First-principles data

LiBaB3S6 in Cc, no. 9 / DFT (r2SCAN) (remark: doubtful: it includes the strain energy of another functional's geometry) / formation energy -1.09 eV per atom
hexagonal close-packed Al, H_i[0] center, 48-atom simulation cell, with respect to the elemental phases / DFT (LDA) (remark: doubtful: it includes the strain energy of another functional's geometry) / defect formation energy 0.42 eV